MgZn2Sb2 (magnesium zinc antimonide) (No. 164) was studied in DFT-r2SCAN, where its density of states within about 0.2 eV of the Fermi level equals 0.114 states/eV per atom.
Within DFT-PBEsol, Ni3Si (I4/mmm) is found to have a resistivity times mean free path, ρλ (in the basal plane) of 12.37 10⁻¹⁶ Ω m² and a resistivity times mean free path, ρλ (along c) of 5.231 10⁻¹⁶ Ω m².
CuZnScSe3 (Cm) was studied in DFT-HSE06, where its mean electron effective mass equals 0.33 m_e.
Ca2MgS3 (P-3m1) was studied in vdW-DF-C09, where its computed smallest direct gap equals 3.314 eV.
Ag2ZnSiTe4 (No. 82) (at the lattice parameters of Ag2ZnTiTe4) was studied in DFT-r2SCAN, where its lowest optical phonon at the zone centre (negative if imaginary) equals 31.70 cm⁻¹.
CaGe2Si2 (No. 194) was studied in WC (remark: doubtful), where its density of states within about 0.2 eV of the Fermi level equals 0.299 states/eV per atom.
Within PET-OMat-S+D3(BJ) (machine-learned potential), chalcopyrite magnesium silicon arsenide ((110) plane strained biaxially by -2%) is found to have an energy relative to the unstrained cell of 4.390 meV/atom and a mean in-plane stress, positive in tension of -1.573 GPa.
Zr4O2SbS (No. 187) (at the lattice parameters of Zr4C2SbS) was studied in DFT-r2SCAN, where its density of states within about 0.2 eV of the Fermi level equals 0.597 states/eV per atom.
PbZn3Se2Te2 (No. 38) was studied in DD-r2SCANH, where its computed band gap equals 1.7 eV.
Within DFT (LDA), cesium hexachloroantimonate (No. 148) ((0001) plane strained biaxially by +2.4%) is found to have an energy relative to the unstrained cell of 3.670 meV/atom and a mean in-plane stress, positive in tension of 0.837 GPa.
VTiSiC3 (No. 156) (applied [11-20]–[1-100] shear of +1.2%) was studied in DFT-r2SCAN, where its mean distance to the nearest neighbour equals 1.922 Å, its shortest distance from Ti to its first shell of neighbours equals 1.999 Å and its longest distance from Ti to its first shell of neighbours equals 2.111 Å.
Within DFT-HSE06, Sn3O4 (P21/c) (+2% uniaxial strain along [001], other dimensions held) is found to have a computed smallest direct gap of 2.700 eV.
Within MS2, hexagonal rhodium monoboride is found to have a density of states within about 0.2 eV of the Fermi level of 0.126 states/eV per atom.
Co3Si (cobalt silicide) (No. 225) was studied in DFT-r2SCAN, where its lattice constant a equals 5.541 Å, its density equals 7.999 g/cm³ and its mean distance to the nearest neighbour equals 2.399 Å.
Ga2B2P3Sb (No. 160) was studied in DFT-r2SCAN (remark: without LO-TO splitting), where its highest zone-center phonon frequency equals 752 cm-1.
Er2SbO2 (No. 139) was studied in DFT-r2SCAN, where its density of states within about 0.2 eV of the Fermi level equals 0.194 states/eV per atom, its spin polarisation near the Fermi level equals -36.84 % and its largest spin moment on one atom equals 2.926 μB.
Mg3HgS3Te (No. 25) was studied in r2SCANh, where its computed band gap equals 1.7 eV.
Within DFT-r2SCAN, intermetallic Sc3CoAu2 (No. 123) is found to have a transverse speed of sound in a polycrystal of 2.242 km/s and an elastic Debye temperature of 284.6 K.
intermetallic MgZr3 (No. 139) ((001) plane strained biaxially by +1.5%) was studied in DFT-PBEsol, where its energy relative to the unstrained cell equals 4.285 meV/atom and its mean in-plane stress, positive in tension equals 2.086 GPa.
intermetallic SrAg5 (No. 216) was studied in MACE-MPA-0 (machine-learned potential), where its formation energy equals -0.2 eV/atom.
CaRu2GeAs (I4mm) was studied in PET-OMat-S (machine-learned potential), where its volume equals 18 Å³/atom.
AgBi2PO6 (No. 10) was studied in DD-RSH-CAM, where its computed band gap equals 1.5 eV.
Within DFT-PBEsol, Rb3TeH (No. 221) is found to have a volume of 34 Å³/atom.
intermetallic SrLiZn2Ga (No. 44) was studied in DFT-r2SCAN, where its volume equals 21 Å³/atom.
Within DFT-HSE06, intermetallic SrCuPb (No. 109) is found to have a density of states within about 0.2 eV of the Fermi level of 0.441 states/eV per atom.
Within AM05, Ti5Ir (P4/mmm) is found to have a density of states within about 0.2 eV of the Fermi level of 1.244 states/eV per atom.
Within DFT-r2SCAN, Ir4Sb4Se3S (No. 146) is found to have a lowest optical phonon at the zone centre (negative if imaginary) of 103.9 cm⁻¹.
Within LDA (VWN), BaTaO3 (barium tantalum oxide) (No. 221) is found to have a density of states within about 0.2 eV of the Fermi level of 0.234 states/eV per atom.
CdZn3Se2Te2 (No. 6) was studied in PET-OMat-S (machine-learned potential), where its formation energy equals -0.6 eV/atom.
Tl2MoO2S2 (No. 15) was studied in DFT (LDA) (remark: doubtful: it includes the strain energy of another functional's geometry), where its formation energy equals -1.2 eV/atom.
Within DFT (LDA), PNO (No. 9) (+3% biaxial strain parallel to (001), zero out-of-plane strain) is found to have a computed smallest direct gap of 5.133 eV.
MgCaZn3O5 (magnesium calcium zinc oxide) (No. 44) was studied in DFT-r2SCAN, where its mean electron effective mass equals 0.30 m_e.